DFT results

r2SCAN+rVV10 run on OH-terminated α-cristobalite SiO2(101) with 4.9 single Si-OH groups per nm², band of the O-H stretch of OH bonded to Si (one mode per cell) at the reacting site before the step Y-O-H* + HfCl4 → Y-O-HfCl3* + HCl (earlier: YCp3 binds at O-H and loses Cp as CpH, then H2O replaces the grafted group's Cp with OH, releasing CpH (twice)), in-plane cell area of 1.6 nm² (remark: such values missed their lab check in r2SCAN+rVV10; one OH had gained or lost an atom beforehand, which the equation doesn't show; noisy force constants) finished: harmonic wavenumber = 3796 cm-1, anharmonic wavenumber (Morse estimate) = 3609 cm-1, harmonic wavenumber with D in place of H = 2764 cm-1